DFT results

* Cu₂O(s) [Pn-3m], etch reaction 1/2 Cu2O(s) + H(Me2amd)(g) → Cu(Me2amd)(g) + 0.5 H2O(g) (Me2amd = N,N'-dimethylacetamidinate): r2SCAN+rVV10 overall reaction energy per atom removed 2.87 eV
* fluorinated (111) surface of cubic bixbyite In₂O₃, 3.4 F atoms/nm², ligand transfer F* + SiHCl(CH3)2 → Cl* + SiHF(CH3)2, which hands Cl to a top In atom (originally bonded to 3 O and 3 F), surface area of 1.78 nm² per cell: transition-state theory on HSE06-D3(BJ)//r2SCAN+rVV10 (remark: r2SCAN+rVV10 missed its lab check on barriers; the reagent may bind far more strongly at the surface's O) log10 of the unimolecular rate constant in s⁻¹ at 150 °C, adsorbed state to transition state 2.9, log10 of the unimolecular rate constant in s⁻¹ at 250 °C, adsorbed state to transition state 4.6, log10 of the unimolecular rate constant in s⁻¹ at 350 °C, adsorbed state to transition state 5.8